First-principles data

[r2SCAN, against HSE06's band edges] KP4N7 (Pnma, orthorhombic), carbon substitutional on nitrogen: depth of the donor charge transition level from the CBM = 5.08 eV, depth of the deepest CTL from the closest band edge = 1.64 eV, acceptor transition level relative to the valence band maximum = 1.64 eV, classical capture barrier height in the configuration coordinate diagram = 2.31 eV
[r2SCAN] Zr3Au4Sn4 (P-43m, cubic), (311) surface (remark: may be polar): surface energy = 1.35 J/m²
[r2SCANh] BiTa7V7ReO40 (P1): magnetic moment = 0.00 Bohr magnetons per atom
[r2SCAN] CaPt6Hg3B2 (P6/mmm): incompressibility = 137 GPa
[r2SCAN] K2Cu2TiS4 (P42/mcm), (001) surface: valence band maximum below the vacuum level = 2.05 eV
[r2SCAN+rVV10] CuAu-ordered In0.5Al0.5As (P-4m2, tetragonal): shear modulus = 35 GPa, elastic modulus (E) = 91 GPa
[r2SCAN] AlB2-type ZrB2 (P6/mmm, hexagonal), (11-22) surface: surface energy = 3.07 J/m²
[r2SCAN+U+rVV10] CuMoO4 (Imma, orthorhombic): density ρ = 4.83 g/cm3, energy relative to the most stable decomposition products = 114 meV per atom
[HSE06] YSiTe3 (R-3, rhombohedral): calculated bandgap energy = 1.63 eV
[r2SCAN] γ-brass Ir2Zn11: incompressibility = 124 GPa
[HSE06] K3Mg3H2F7 (P4/mmm, tetragonal): calculated direct band gap = 5.27 eV, density ρ = 2.80 g/cm3, energy relative to the most stable decomposition products = 7 meV per atom
[r2SCAN] Hf2NbN3 (I4/mmm), no spin: ΔEf = -1.68 eV per atom